| crystal | system | theory | remark | electron barrier shift (positive for an increase in effective work function) [eV] |
|---|---|---|---|---|
| C-for-O substitution in a monoclinic HfO2(010) stack with TiN(001) electrodes on both sides | 2.2 Å from the electrode's outer plane at interface 1, at a site bonded to 3 Hf + 1 Ti, 9.4×10¹³ per cm² | r2SCAN | one site in one model; includes another atom's leaving its site; includes a wider rearrangement of the stack; only its sign was checked against measurements | 0.13 |
| interstitial O in a stack of orthorhombic Hf0.5Zr0.5O2 between TiN(111) electrodes | 1.2 Å from the electrode's outer plane at interface 2, 6.3×10¹³ per cm² | PBEsol | one site in one model; the oxide holds a little charge at the Fermi level; only its sign was checked against measurements | -0.01 |
| O vacancy in monoclinic ZrO2(010) stack with TiN(001) electrodes and 5.5 extra O per nm² | 4.2 Å from the electrode's outer plane at interface 2, in the monoclinic ZrO2, at a site bonded to 3 Zr, 9.2×10¹³ per cm² | r2SCAN | one site in one model; only its sign was checked against measurements | -0.35 |
| Mg on Al's site in a stack of amorphous Al2O3 between Mo(110) electrodes | 2.9 Å from the electrode's outer plane at interface 1, at a site bonded to 4 O, 8.9×10¹³ per cm² | HSE06 | one site in one model; includes another atom's leaving its site; includes a wider rearrangement of the stack; another form of the defect shifts it differently; only its sign was checked against measurements | -0.19 |